Calculated properties

Formula  Symmetry  Theory  net magnetic moment μ [Bohr magnetons per atom]
Sr3LaCd4  Im-3m, no. 229  r²SCAN  0.00